First-principles data

Formula & Case & Theory & Remark & In 1s XPS binding energy shift (initial-state approximation) referenced to the mean of all In sites in the defect-free film [eV] & Initial-state chemical shift of the In 1s XPS binding energy from the same atom's defect-free value [eV] \\
\hline
low-density non-crystalline InGaZnO$_4$ (mass density 5.53 g/cm³) & In atom (bonded to 6 O; 3.01 Å from the defect) at an O vacancy holding two H (charge +2; as one H on metal and a hydroxyl; the missing O was bonded to 2 In and 2 Zn; nearest metals In at 1.9 Å, In at 2.1 Å, Zn at 2.4 Å, Zn at 3.1 Å and Ga at 3.6 Å) & r2SCAN & not checked against measurements; a learned potential made the glass; without the cell's charged background, about 0.2 eV higher per unit of positive charge; with the core hole its sign may differ & 0.09 & 0.39 \\